{"formula": "Al3GaInAs3Sb2", "sg": "C222", "xc": "DFT-LDA", "remark": "doubtful: it includes the strain energy of another functional's geometry", "energy of mixing from Ga2Al3As3Sb2 and In2Al3As3Sb2 in the I-4m2 structure [meV/atom]": -0.456}